BeZnSe2 [No. 33] was studied in r2SCAN+rVV10, where its volumetric mass density equals 4.93 g/cc, its decomposition energy (negative if stable) equals 12 meV/atom and its cohesive energy Ec equals 3.62 eV per atom.

Within r2SCAN+rVV10, CuPdNiLa [No. 51] is found to have a volumetric mass density of 8.88 g/cc, a cohesive energy Ec of 4.87 eV per atom and a Fermi-level density of states of 0.418 per eV per atom.

YNiO4B [No. 14] was studied in r2SCAN+U, where its volumetric mass density equals 4.74 g/cc and its decomposition energy (negative if stable) equals 88 meV/atom.

WZn2O5 [No. 18] was studied in r2SCAN, where its volumetric mass density equals 6.92 g/cc, its decomposition energy (negative if stable) equals 91 meV/atom and its cohesive energy Ec equals 5.06 eV per atom.

Within r2SCAN, HfInZnN3 [No. 166] is found to have a volumetric mass density of 7.70 g/cc, a decomposition energy (negative if stable) of 114 meV/atom and a cohesive energy Ec of 4.80 eV per atom.

Within r2SCAN, V2BaSb2 [No. 62] is found to have a volumetric mass density of 5.61 g/cc, a decomposition energy (negative if stable) of 174 meV/atom, a cohesive energy Ec of 3.79 eV per atom and a Fermi-level density of states of 0.52 per eV per atom.

SnV2C MAX phase was studied in PBEsol, where its volumetric mass density equals 7.33 g/cc, its decomposition energy (negative if stable) equals -6 meV/atom and its Fermi-level density of states equals 0.74 per eV per atom.

Sc2LaN3 [No. 1] was studied in r2SCAN, where its volumetric mass density equals 5.33 g/cc, its decomposition energy (negative if stable) equals 91 meV/atom and its cohesive energy Ec equals 6.26 eV per atom.

Within r2SCAN, La5Ta2O12 [C2/m] is found to have a volumetric mass density of 6.98 g/cc, a decomposition energy (negative if stable) of 38 meV/atom and a cohesive energy Ec of 7.23 eV per atom.

PdN2O2F4 [No. 64] was studied in r2SCAN, where its volumetric mass density equals 3.00 g/cc and its cohesive energy Ec equals 3.28 eV per atom.

Within r2SCAN+rVV10, Ag2CuAsS4 [I-42m] is found to have a volumetric mass density of 4.86 g/cc, a decomposition energy (negative if stable) of 53 meV/atom and a cohesive energy Ec of 3.38 eV per atom.

In2Pt5Ba [No. 139] was studied in r2SCAN, where its volumetric mass density equals 14.68 g/cc, its decomposition energy (negative if stable) equals 305 meV/atom, its cohesive energy Ec equals 4.79 eV per atom and its Fermi-level density of states equals 0.27 per eV per atom.

MgGe2Bi2 [No. 1] was studied in r2SCAN+rVV10, where its volumetric mass density equals 7.00 g/cc, its decomposition energy (negative if stable) equals 64 meV/atom, its cohesive energy Ec equals 3.05 eV per atom and its Fermi-level density of states equals 0.11 per eV per atom.

Ta2Se5 [P21/m] was studied in r2SCAN+rVV10, where its volumetric mass density equals 8.04 g/cc, its decomposition energy (negative if stable) equals 17 meV/atom, its cohesive energy Ec equals 5.13 eV per atom and its Fermi-level density of states equals 0.18 per eV per atom.

Fe11Mo6O32 [P-42m] was studied in r2SCAN+U, where its volumetric mass density equals 5.01 g/cc and its decomposition energy (negative if stable) equals 81 meV/atom.

Within r2SCAN, Ba2RuO6 [Amm2] is found to have a volumetric mass density of 5.84 g/cc, a decomposition energy (negative if stable) of 52 meV/atom, a cohesive energy Ec of 4.93 eV per atom and a Fermi-level density of states of 0.23 per eV per atom.

YBiCo2Se5 [P1] was studied in r2SCAN+rVV10, where its volumetric mass density equals 6.25 g/cc, its decomposition energy (negative if stable) equals 71 meV/atom and its cohesive energy Ec equals 4.17 eV per atom.

Within r2SCAN+rVV10, AuSbO2 [No. 40] is found to have a volumetric mass density of 8.07 g/cc, a decomposition energy (negative if stable) of 421 meV/atom and a cohesive energy Ec of 3.83 eV per atom.

Within r2SCAN, ZnCo [No. 129] is found to have a volumetric mass density of 8.44 g/cc, a decomposition energy (negative if stable) of 59 meV/atom, a cohesive energy Ec of 3.10 eV per atom and a Fermi-level density of states of 0.60 per eV per atom.

Within r2SCAN+rVV10, Sc2Si2N4Se [No. 38] is found to have a volumetric mass density of 3.83 g/cc and a cohesive energy Ec of 6.00 eV per atom.

Within r2SCAN, zinc-blende VN [No. 216] is found to have a volumetric mass density of 4.89 g/cc, a decomposition energy (negative if stable) of 292 meV/atom, a cohesive energy Ec of 5.79 eV per atom and a Fermi-level density of states of 0.97 per eV per atom. In experiments on VN (Fm-3m), the cohesive energy is 293 kcal/mol. In experiments on VN (face-centred cubic, Fm-3m), the density is 6.13 g/cm³.

K6Be4O19C6 [No. 148] was studied in r2SCAN, where its volumetric mass density equals 2.17 g/cc, its decomposition energy (negative if stable) equals -37 meV/atom and its cohesive energy Ec equals 5.51 eV per atom.

Within r2SCAN+rVV10, Cu2Hg2SiSe5 [Cc] is found to have a volumetric mass density of 6.73 g/cc, a decomposition energy (negative if stable) of 41 meV/atom and a cohesive energy Ec of 3.09 eV per atom.

Within r2SCAN, ordered Ge0.625Si0.375O2 [No. 5] is found to have a volumetric mass density of 3.37 g/cc, a decomposition energy (negative if stable) of 56 meV/atom and a cohesive energy Ec of 5.50 eV per atom.

Within r2SCAN+rVV10, Ga3SbAs2 [No. 36] is found to have a volumetric mass density of 5.47 g/cc, a decomposition energy (negative if stable) of 25 meV/atom and a cohesive energy Ec of 3.34 eV per atom.

Within r2SCAN, VAg3O4 [No. 19] is found to have a volumetric mass density of 6.21 g/cc, a decomposition energy (negative if stable) of 28 meV/atom and a cohesive energy Ec of 4.32 eV per atom.

Within r2SCAN+rVV10, Ge2SiS6 [Ccce] is found to have a volumetric mass density of 3.10 g/cc, a decomposition energy (negative if stable) of 33 meV/atom and a cohesive energy Ec of 3.97 eV per atom.

Ga2Se2S [Cc] was studied in r2SCAN+rVV10, where its volumetric mass density equals 4.62 g/cc, its decomposition energy (negative if stable) equals 2 meV/atom and its cohesive energy Ec equals 3.64 eV per atom.

Within r2SCAN, ThSb [No. 221] is found to have a volumetric mass density of 10.09 g/cc, a decomposition energy (negative if stable) of 164 meV/atom, a cohesive energy Ec of 5.18 eV per atom and a Fermi-level density of states of 0.50 per eV per atom.

Within r2SCAN+rVV10, K5NaHg3PbSn2 [C2/m] is found to have a volumetric mass density of 5.19 g/cc, a decomposition energy (negative if stable) of 38 meV/atom, a cohesive energy Ec of 1.77 eV per atom and a Fermi-level density of states of 0.04 per eV per atom.

Within r2SCAN+rVV10, In2SbSe5 [C2/m] is found to have a volumetric mass density of 5.44 g/cc, a decomposition energy (negative if stable) of 103 meV/atom, a cohesive energy Ec of 3.11 eV per atom and a Fermi-level density of states of 0.15 per eV per atom.

AgPd3H4 [No. 225] was studied in r2SCAN, where its volumetric mass density equals 9.09 g/cc, its decomposition energy (negative if stable) equals 36 meV/atom, its cohesive energy Ec equals 3.12 eV per atom and its Fermi-level density of states equals 0.25 per eV per atom.